Computed values

Crystal; Symmetry; Functional; Remark; Result
Li3Sc3Ag3AlGa2; Imm2; rev-vdW-DF2; doubtful: it includes the strain energy of another functional's geometry; energy of mixing from LiScAgAl and LiScAgGa in the F-43m structure -0.059 meV/atom
Fe₈B₃C; P422, No. 89; r²SCAN; -; volume 9.1 Å³ per atom
CoRh₃As₄; Pm, No. 6; optB88-vdW; -; energy of formation -0.30 eV per atom
Na₃BiS₄; I4̄3m, No. 217; r2SCAN+D4; -; mean electron mass 0.64 electron masses